DFT results

crystal; space group; system; functional; remark; result
MoS3SeW; No. 156; neutral Mo vacancy (next to 6 S), 36-atom supercell, referenced to the pure elements; MACE-MPA-0+D3(BJ) (machine-learned potential); -; formation energy 5.42 eV
L12 Ni3Pd; Pm-3m; (111) surface, 4.2 Å film; GGA-PBE; -; surface energy γ 1.68 J/m^2
Ba3P4(010) surface; No. 43; 4.6 Å thick film; GGA-PBE; -; surface energy γ 0.45 J/m^2
MnP-type platinum monogermanide(001) surface; -; 12.2 Å thick film; GGA-PBEsol; -; workfunction 4.65 eV
KLiO6Ta2; No. 146; -; r²SCAN; -; "lattice parameter a 5.550 Å; unit-cell parameter c 13.91 Å; density 6.765 g/cm³; average distance from each atom to its closest neighbor 2.007 Å; average distance d_avg from Ta to the 6 nearest atoms 1.995 Å"
CNa4O6Zr(100) surface; No. 5; 4.7 Å thick film; GGA-PBE; -; "average distance from each atom to its closest neighbor 1.831 Å; geometric slab thickness excluding atomic radii 3.109 Å; shortest interatomic distance 1.289 Å"
GeSe8Sn3; No. 164; -; PET-MAD-S 1.6+D3(BJ) (machine-learned potential); -; volume 25.3 A^3/atom
MgCd2Te3; Imm2; (010) surface, 6.9 Å film; HSE06@PBE; -; calculated E_gap 2.50 eV
C2Zr3; No. 167; neutral C self-interstitial, 30-atom cell, C-rich growth conditions; r2SCAN+rVV10+SOC; doubtful: it includes the strain energy of another functional's geometry; formation energy -1.88 eV
CFO3RbSr(11-20) surface; No. 187; 10.5 Å thick film; GGA-PBEsol; -; surface energy γ 0.45 J/m^2
Al2NP; No. 160; neutral Li interstitial, (0001) biaxial strain ε = +0.75% (indexed on the ordered crystal's axes), 28 atoms per cell; r²SCAN; -; calculated energy gap between occupied and unoccupied states 0.000 eV
RuSiW; No. 157; neutral W vacancy, 27 atoms/cell; BLYP; doubtful: the average over energy may be far from the value at the Fermi level itself, and can even change the other way; density of states N(E) averaged over approximately E_F ± 0.4 eV 0.818 states/eV per atom
NbO4Ru; No. 65; -; GGA-PBEsol; -; volume 11.0 A^3/atom
Al2GaN3; No. 36; neutral N vacancy (next to 4 Al), 24-atom supercell, referenced to the pure elements; MACE-MPA-0 (machine-learned potential); -; formation energy 5.59 eV
AlAs5Ga2In2(11-20) surface; No. 160; 4.2 Å thick film; GGA-PBE; -; "average distance from each atom to its closest neighbor 2.489 Å; geometric slab thickness excluding atomic radii 2.922 Å; shortest interatomic distance 2.418 Å"
GeSi2; No. 8; neutral Ge-on-Si antisite (site 2 of 8), 24-atom cell, Si-rich growth conditions; PET-OMAD-S (machine-learned potential); -; formation energy -0.02 eV
CdMg3SeTe3; Pmm2; neutral Mg vacancy (next to 4 Te), 32-atom cell; PBE0; doubtful; total magnetization of the cell 2 Bohr magnetons
CoFe(100) surface; No. 65; 5.6 Å thick film; GGA-PBEsol; -; magnetization M 2.29 μB per atom
CdO2Zn; No. 115; -; SCAN; doubtful: it includes the strain energy of another functional's geometry; mixing energy relative to ZnO and CdO in the F-43m structure 20.24 meV atom⁻¹
AlCu2InO4; No. 164; neutral In-on-Al antisite, 32 atoms/cell; HSE06; -; "calculated largest gap near E_F 2.184 eV; calculated energy gap between occupied and unoccupied states 2.184 eV"
SiGe; P3m1; neutral Cu interstitial, 32-atom cell; MS2; -; calculated energy gap between occupied and unoccupied states 0.000 eV
Nb2SnV(010) surface; No. 40; 7.3 Å thick film; r²SCAN; -; surface energy γ 2.15 J/m^2
MoS2; -; In substituting for Mo in a sheet, 1 in 12; GGA-PBE; doubtful: it includes the strain energy of another functional's geometry; energy of substitution 5.22 eV
Mo2Nb2W(0001) surface; No. 166; 4.6 Å thick film; GGA-PBEsol; -; surface energy γ 3.42 J/m^2
Ge3Ti5; No. 193; neutral Ti vacancy (8-fold site), 32-atom cell, Ti-rich growth conditions; GGA-PBE; -; formation energy 2.21 eV
BiSbSeTe2; C2/m; sheet, 1 layer; HSE06@PBE; -; calculated E_gap 1.17 eV
CoFe4(10-11) surface; No. 166; 4.2 Å thick film; GGA-PBEsol; doubtful; surface energy γ 3.49 J/m^2
IrSbTe(100) surface; No. 29; 9.6 Å thick film; HSE06@PBE; doubtful: the step to a band edge, which was taken from another method's bands, may not hold here; calculated E_gap 0.51 eV
CoOPtSe; No. 160; -; GGA-PBE; -; "lattice parameter a 3.139 Å; unit-cell parameter c 20.00 Å; density 10.19 g/cm³; average distance from each atom to its closest neighbor 2.075 Å; shortest interatomic distance 1.998 Å"
Au4LuZr; No. 12; -; AM05; doubtful: it includes the strain energy of another functional's geometry; ΔE_f -0.75 eV/atom
LiNbO3-type lithium metatantalate(11-20) surface; -; 10.4 Å thick film; revPBE; doubtful: it includes the strain energy of another functional's geometry; surface energy γ 1.05 J/m^2
Al10MoNb; No. 148; substitutional Sn on the Al site (next to 9 Al and 3 Mo), substituted fraction x = 1/40; r²SCAN; -; energy of substitution 1.16 eV